Calculated properties

We ran CCSD(T)//ωB97X-D3(BJ) on the gas-phase dissociative electron attachment e⁻ + PhCF3 → C7H4F3⁻ (SMILES FC(F)(F)c1[c]cccc1) + H (parent molecule: trifluoromethylbenzene) (remark: not checked against measurements) and found that its 0 K thermochemical limit for the reaction is 3.08 eV.
When the gas-phase dissociative electron attachment e⁻ + MnCp(CO)(PH3) → MnCp(CO)⁻ + PH3 is calculated with r2SCAN-D4//ωB97X-D3(BJ) (remark: not checked against measurements; a ground state's spin is unsure), the 0 K thermochemical limit for the reaction is 0.17 eV.